HSE06 on r²SCAN geometries predicts that an O atom (bonded to 1 In, 1 Ga and 2 Zn; 3.36 Å from the defect) at an O vacancy (charge 0; the missing O was bonded to 2 Ga and 1 Zn; nearest metals Ga at 2.3 Å, Zn at 2.7 Å, Ga at 3.1 Å, Ga at 3.2 Å and Zn at 3.5 Å) in amorphous InGaZnO₄ (a-InGaZnO₄) (remark: such values missed their lab check; a learned potential made the glass; includes a lasting rearrangement of the glass) has a nuclear quadrupole coupling constant C_Q of ¹⁷O of -2.12 MHz.